[PET-OMAD-S (machine-learned potential)] InAlN2 (R3m, #160), -1.6% strain applied along the [0001] axis: strain energy per atom = 3.094 meV per atom, applied uniaxial stress (σ > 0 for tension) = -4.737 GPa
[PBE+D3(BJ)] InGaSSe (P-6m2), +1% biaxial strain in the (0001) plane: strain energy per atom = 1.380 meV per atom, direction-averaged in-plane stress σ_ip (positive for tension) = 0.942 GPa